RPBE run on adsorbed HI on bare Mo(110), molecular adsorption, coverage 0.89 nm⁻² (remark: at best metastable, as a reacted form is lower in r2SCAN+rVV10) finished: shortest I_ads–Mo_surf bond distance = 2.86 Å